Formula	Theory	N-H distance in the transition state (breaking bond) [Å]	N-H distance in the transition state (forming bond) [Å]	Magnitude of the transition state's imaginary frequency (rigid slab) [cm-1]	Net Bader charge on the adsorbate in the transition state [e]	Zero-point correction to the forward barrier [eV]
the reaction Ta(N(CH3)2)3(NH2)* → Ta(HN(CH3)2)(N(CH3)2)2(NH)* on N-terminated ε-TaN(10-11)	rev-vdW-DF2	1.35	1.37	1525	-0.24	-0.16
the reaction Ti(N(CH3)2)(NH2)* → Ti(HN(CH3)2)(NH)* on N/Ti-terminated TiN(100)	rev-vdW-DF2	1.36	1.37	1523	0.09	-0.15